formula, space group, method, remark, result, experiment
gamma-CuTi, "P4/nmm, tetragonal", r²SCAN, -, density 6.540 g/cm³; mean distance to the nearest neighbour 2.582 Å; lattice constant a 3.099 Å; lattice constant c 5.893 Å; mean distance from the Cu site to its 12 nearest neighbours 2.723 Å, "a = 3.107, c = 5.919 Å (γ, B11); CuTi (amorphous): density = 6.25 g/cm³"
rhombohedral perovskite RbGeI3, -, r²SCAN, -, density 4.128 g/cm³; mean distance to the nearest neighbour 3.009 Å; lattice constant a 8.335 Å; lattice constant c 10.81 Å; mean distance from the Rb site to its 12 nearest neighbours 4.262 Å, -
TaWC2, P4/mmm, GGA-PBE, -, density 14.86 g/cm³; mean distance to the nearest neighbour 2.211 Å; lattice constant a 3.127 Å; lattice constant c 4.444 Å; mean distance from the W site to its 6 nearest neighbours 2.215 Å, -
AuMg2Ge, "F-43m, cubic", r²SCAN, -, density 7.152 g/cm³; mean distance to the nearest neighbour 2.884 Å; lattice constant a 6.661 Å; mean distance from the Au site to its 8 nearest neighbours 2.884 Å, -
Zr4Ge3Sn, P3m1, GGA-PBEsol, -, density 6.825 g/cm³; mean distance to the nearest neighbour 2.694 Å; lattice constant a 3.565 Å; lattice constant c 15.51 Å; mean distance from the Zr site to its 4 nearest neighbours 2.904 Å, -
MnFeF4, "Cmmm, orthorhombic", GGA-PBE, -, density 3.987 g/cm³; mean distance to the nearest neighbour 2.058 Å; lattice constant a 6.811 Å; lattice constant b 6.840 Å; lattice constant c 3.340 Å; mean distance from the Mn site to its 6 nearest neighbours 2.140 Å, -
isoferroplatinum (Pt3Fe), -, GGA-PBE, not the ground state, density 17.84 g/cm³; mean distance to the nearest neighbour 2.763 Å; lattice constant a 3.908 Å; mean distance from the Pt site to its 12 nearest neighbours 2.763 Å, "density = 18.42 g/cm³ (isoferroplatinum, calculated from X-ray cell), a = 3.871 Å (L1_2)"
NbHfSrBaO6, "F-43m, cubic", GGA-PBEsol, -, density 7.194 g/cm³; mean distance to the nearest neighbour 2.198 Å; lattice constant a 8.178 Å; mean distance from the Nb site to its 6 nearest neighbours 2.019 Å, -
Pb3GeO4, "Cm, monoclinic", rev-vdW-DF2, -, density 8.749 g/cm³; mean distance to the nearest neighbour 2.125 Å; lattice constant a 5.061 Å; lattice constant b 4.921 Å; lattice constant c 11.56 Å; β of the conventional cell 91.25 °, -
Sc3Ga3AlN7, Cm, r²SCAN, -, density 5.434 g/cm³; mean distance to the nearest neighbour 2.092 Å; lattice constant a 13.34 Å; lattice constant b 3.082 Å; lattice constant c 7.512 Å; β of the conventional cell 111.8 °, -
As2SeTe2, "R3m, rhombohedral", PBE+D3(BJ), -, density 6.384 g/cm³; mean distance to the nearest neighbour 2.782 Å; lattice constant a 3.972 Å; lattice constant c 27.65 Å; shortest distance from Te to another atom 2.808 Å, -
ZnAl13Co2, "Amm2, orthorhombic", GGA-PBE, -, density 3.600 g/cm³; mean distance to the nearest neighbour 2.579 Å; lattice constant a 8.980 Å; lattice constant b 5.331 Å; lattice constant c 10.29 Å; mean distance from the Zn site to its 12 nearest neighbours 2.851 Å, -
rock-salt NbC, Fm-3m, GGA-PBEsol, -, density 7.940 g/cm³; mean distance to the nearest neighbour 2.222 Å; lattice constant a 4.444 Å; mean distance from the C site to its 6 nearest neighbours 2.222 Å, "density = 7.79 g/cm³ (B1 (NaCl)), a = 4.461 Å (γ, fcc (rock-salt))"
BaMo2As2, I4/mmm, GGA-PBE, -, density 7.094 g/cm³; mean distance to the nearest neighbour 2.757 Å; lattice constant a 3.927 Å; lattice constant c 14.54 Å; mean distance from the Mo site to its 8 nearest neighbours 2.689 Å, -
ordered Hf0.25Zr0.75S2, "P-4m2, tetragonal", r²SCAN, -, density 4.744 g/cm³; mean distance to the nearest neighbour 2.535 Å; lattice constant a 4.396 Å; lattice constant c 12.84 Å; mean distance from the S site to its 2 nearest neighbours 2.535 Å, -
AlBiO3, "R3m, rhombohedral", GGA-PBEsol, -, density 8.496 g/cm³; mean distance to the nearest neighbour 1.946 Å; lattice constant a 5.356 Å; lattice constant c 6.703 Å; mean distance from the Al site to its 6 nearest neighbours 1.914 Å, "AlBiO3 (perovskite, R3c): density = 8.201 g/cm³ (from unit-cell volume)"